First-principles data

We ran GGA-PBE on hafnium germanate (Cmmm, orthorhombic) ((001) biaxial strain, ε∥ = +3%, ε⊥ = 0) and found that its energy relative to the unstrained structure is 24.91 meV/atom and its average in-plane stress (σxx + σyy)/2 (tensile > 0) is 10.53 GPa.
When VMnO4 (Cmmm, orthorhombic) is calculated with LDA, the electronic DOS in a window of about ±0.2 eV centered on the Fermi energy is 0.522 states/eV per atom, the spin polarisation near the Fermi level is -36.69 % and the largest atomic spin magnetic moment is 2.312 μB.
In experiments on NbC (Fm-3m), the shear modulus is 200 GPa (cubic, 293 K), the Young's modulus is 580 GPa, the C11 is 620 GPa (rock salt, single crystal) and the C12 is 200 GPa (rock salt, single crystal). When rock-salt niobium carbide (Fm-3m, cubic) is calculated with GGA-PBE, the electronic DOS in a window of about ±0.2 eV centered on the Fermi energy is 0.371 states/eV per atom, the avg. Fermi velocity vF is 8.021 10⁵ m/s, the polycrystalline shear modulus in the Voigt-Reuss-Hill approximation is 207.3 GPa, the Hill Young's modulus EH is 505.9 GPa, the elastic stiffness c11 is 660.2 GPa and the elastic stiffness c12 is 121.9 GPa.
We ran GGA-PBE on FeNiCdZn (Pmm2) (+2.4% biaxial strain in the (001) plane, other dimensions held) and found that its magnetization M is 0.8 μB/atom.